DFT results

Compound & Space group & Functional & Remark & Result \\
\hline
CsSm(SeO$_{3}$)$_{2}$ & C2/c & r²SCAN shifted to the HSE06 gap & 4f levels left out & onset of direct absorption at 1 per μm 5.57 eV; calculated onset above band gap 0.12 eV; onset of direct absorption at 10 per μm 5.63 eV; direct absorption at 589 nm 0.00 per μm; efficiency of an ideal solar cell 0.5 μm thick by direct absorption 0.0 % \\
Ta3Mo2 & I4/mmm & r2SCAN & - & interband ε2 (0.5 eV) 63; interband ε2 (0.75 eV) 40; interband ε2 (1 eV) 24; interband ε2 (1.25 eV) 18; interband ε2 (1.5 eV) 18; interband ε2 (2 eV) 24 \\
YPt$_{2}$Zn$_{3}$ & P6/mmm & r2SCAN & - & formation energy -0.81 eV/atom \\
CsDySiS$_{4}$ & P2$_{1}$2$_{1}$2$_{1}$ & r²SCAN+rVV10 & - & mean Bader basin volume (Cs) 38.0 Å³; mean Bader basin volume (Dy) 15.8 Å³; mean Bader basin volume (Si) 5.3 Å³; mean Bader basin volume (S) 31.2 Å³ \\
Dy$_{6}$Cu$_{16}$Al$_{7}$ & Fm$\bar{3}$m & r2SCAN & - & net moment without 4f moments 0.67 μB per formula unit; magnetisation without 4f moments 0.017 T; spin polarisation at Fermi level percent without 4f moments 5 \\
HfZr2NiCu2Al3 & Amm2 & r2SCAN & - & volume 16.1 Å³/atom \\
Li$_{5}$PS$_{4}$F$_{2}$ & Amm2 & r2SCAN & - & r2SCAN gap without the coupling 2.60 eV \\
Th$_{6}$BCl$_{15}$ & Im$\bar{3}$m & r²SCAN+rVV10 & - & electrons per atom (filled shells, Th 6d) 2.2; band centre from the Fermi level (filled shells, Th 6d) -4.02 eV; electrons per atom (filled shells, Th 5f) 0.5; band centre from the Fermi level (filled shells, Th 5f) -3.66 eV; electrons per atom (filled shells, B 2p) 2.4; band centre from the Fermi level (filled shells, B 2p) -1.69 eV \\